a-HfO2 carrying 6.7 OH nm⁻², 5.0 nm⁻² of which were then replaced by F, recoil ejection of HfF from the surface, kick along the outward normal to the group HfF as a whole with ligands that it shared with its neighbours, which has 5 Hf-O and 1 F-Hf bonds to the surface and whose Hf lies 4.36 Å below the highest atom, 1.19 nm² cell at 0 K / r2SCAN molecular dynamics (remark: not checked against measurements; a learned potential made the glass) / outward kinetic energy left to the HfF2O once it has escaped (estimated after a recoil of 28.18 eV): 2.02 eV